amorphous InGaZnO4 of low density (5.24 g/cm³), In atom (bonded to 5 O; to 4 O without the defect; 2.82 Å from the defect) at an O vacancy holding one H (charge +1; as H on metal; the missing O was bonded to 2 In and 2 Zn; nearest metals Zn at 1.7 Å, In at 2.3 Å, Zn at 2.4 Å, In at 2.8 Å and Zn at 4.3 Å) by r²SCAN (remark: such values missed their lab check, which had only other elements; a learned potential made the glass; includes a lasting rearrangement of the glass; the sign means little, as η is near 1) -> quadrupole coupling C_Q of ¹¹⁵In 233 MHz, field-gradient asymmetry η 0.93